interstitial C defect in the near-interface region of a SiO$_{2}$/4H-SiC(11$\bar{2}$0) stack, 6.4 Å into the 4H-SiC from interface 1, bonded to 1 C + 2 Si at charge +2, bonded to 1 C + 3 Si at charge -2
functional: HISS
remark: one site in one model; the same calculation in HSE06 missed its lab check
transition level above valence band of 4H-SiC (+2/+1): 1.03 eV
transition level above valence band of 4H-SiC (+1/0): 1.81 eV
transition level above valence band of 4H-SiC (0/-1): 2.93 eV
transition level above valence band of 4H-SiC (-1/-2): 3.24 eV